Computed values

compound, case, functional, remark, "log10 of the net rate per site in s⁻¹, ignoring competing reactions (250 °C)", "log10 of the net rate per site in s⁻¹, ignoring competing reactions (400 °C)", "log10 of the net rate per site in s⁻¹, ignoring competing reactions (550 °C)"
amorphous SiO2 with 4.1×10¹⁴ OH/cm², "reaction O-[C6H15Si]* + MoO2Cl2 → O-MoOCl2(O[C6H15Si])* at a full inhibitor layer of butyl(dimethylamino)dimethylsilane (bound by SiMe2(nBu)(NMe2) + H* → SiC6H15* + C2H7N; 2.1 per nm²), less one molecule per cell,, 10 Pa gas pressure, 1.45 nm² cell", transition-state theory on HSE06-D3(BJ)//r2SCAN+rVV10, "not checked against measurements; an unconfirmed saddle; one patch of a glass that a learned potential made; the product can fall back, so it assumes a further step that takes 1 s; the slab has a lower form; with estimated vibrations", -8.7, -9.0, -9.9